{"compound": "Al₂O₃-covered, arsenic-terminated GaAs(001)", "system": "Al atom (bonded to 5 O at 1.80 to 2.06 Å; 5.9 Å into the amorphous Al2O3 from the interface) in a stack", "method": "hybrid DFT (HSE06)", "remark": "one small model of the interface", "IAO partial charge on Al in the ground state [e]": 1.35}
{"compound": "amorphous In-Ga-Zn-O (In:Ga:Zn = 3:1:2)", "system": "O atom (bonded to 1 In and 2 Ga at 1.84 to 2.12 Å), defect-free quenched configuration #6", "method": "r2SCAN with semicore states", "remark": "such values missed their lab check; a learned potential made the glass", "nuclear quadrupole coupling constant C_Q of ¹⁷O [MHz]": 5.18}
{"compound": "α-quartz SiO2", "space_group": "P3221", "system": "C on Si's site next to Mg on Si's site, charge -2, C1 symmetry, local vibrational mode: the 3rd highest of 4, in a phonon gap", "method": "PBEsol at r2SCAN's lattice", "remark": "its lab check passed, but had no case like this", "vibrational frequency in the harmonic approximation [cm⁻¹]": 920}
{"compound": "amorphous TiO₂ with 4.1×10¹⁴ OH/cm²", "system": "reaction Ru(tmm)(CO)3 → Ru(tmm)(CO)2* + CO (Ru(tmm)(CO)3 = tricarbonyl(trimethylenemethane)ruthenium) at a full inhibitor layer of bis(dimethylamino)dimethylsilane (bound by SiMe2(NMe2)2 + H* → SiC4H12N* + C2H7N; 2.0 per nm²), supercell area of 1.46 nm²", "method": "optB88-vdW//r2SCAN+rVV10", "remark": "not checked against measurements; one patch of a glass that a learned potential made", "TS energy relative to separated reactants [eV]": 1.08, "activation energy from the adsorbed state [eV]": 1.87, "inhibitor-induced shift in transition-state energy (inhibited minus uninhibited surface, each at its best site) [eV]": 0.36, "adsorbed-product state energy with respect to the isolated reactants [eV]": 0.86, "ΔE_rxn (separated reactants → separated products) [eV]": 1.16}
{"compound": "single K atom on free-standing monolayer 1H-MoSe₂ with a single Mo vacancy", "method": "HSE06+rVV10 on r2SCAN+rVV10 geometries", "remark": "not checked against measurements; assumes that the spin changes freely", "permeation barrier across the sheet, referenced to the landing site [eV]": 2.23}
{"compound": "amorphous HfO2 with 6.7 OH per nm²", "system": "inhibitor layer of hexafluoroacetylacetone (enol) (bound by Hhfac + OH* → C5HO2F6* + H2O), 1.19 nm² cell", "method": "r2SCAN+rVV10", "remark": "this method missed its lab check on layers' densities and losses; one patch of a glass that a learned potential made", "reaction energy per additional molecule on increasing the coverage from 0 to 0.8 nm⁻² [eV]": -0.91, "reaction energy per additional molecule on increasing the coverage from 0.8 to 1.7 nm⁻² [eV]": -0.94, "reaction energy per additional molecule on increasing the coverage from 1.7 to 2.5 nm⁻² [eV]": -0.77, "reaction energy per additional molecule on increasing the coverage from 2.5 to 3.3 nm⁻² [eV]": 0.26}
{"compound": "asymmetric 44.4° grain boundary (1 -11 5)/(-1 -1 1) (Σ21) in fcc Cu", "method": "DFT (PBEsol)", "remark": "not checked against measurements", "grain boundary energy [J/m^2]": 0.96}
{"compound": "ε-InNi", "system": "r2SCAN-optimized geometry", "method": "hybrid DFT (HSE06)", "areal ballistic conductance for transport normal to the (0001) plane [×10¹⁵ S/m²]": 0.913, "areal ballistic conductance for transport normal to the (10-10) plane [×10¹⁵ S/m²]": 0.332, "areal ballistic conductance for transport normal to the (11-20) plane [×10¹⁵ S/m²]": 0.330, "areal ballistic conductance for transport normal to the (10-11) plane [×10¹⁵ S/m²]": 0.699}